DFT results

| Compound | Space group | Case | Theory | Result |
|---|---|---|---|---|
| trigonal ordered InAs0.25Sb0.75 | No. 156 | neutral Sb-site vacancy (site 1 of 3), supercell size: 32 atoms | r2SCAN | average nearest-neighbor outward relaxation at the defect site -0.174 Å; maximum host-atom displacement 0.490 Å |
| cubic MoPd12 | No. 204 | neutral Mo-on-Pd antisite defect, supercell size: 26 atoms | PBEsol | D(E) averaged from about 0.4 eV below to about 0.4 eV above EF 1.012 states/eV per atom |
| tetragonal PtB(100) surface | No. 139 | 7.6-Å-thick slab | r2SCAN+D3(BJ)-ATM+SOC | E_vac − EF 5.11 eV |
| orthorhombic WTiV2O8 | No. 65 | Nb substitutional on vanadium, 1/4 substitution | r2SCAN | D(E) averaged from about 0.4 eV below to about 0.4 eV above EF 0.285 states/eV per atom; spin polarization near EF 78.12 %; net spin magnetization integrated over the cell 7.997 μB; maximum atom-resolved spin moment 1.806 μB |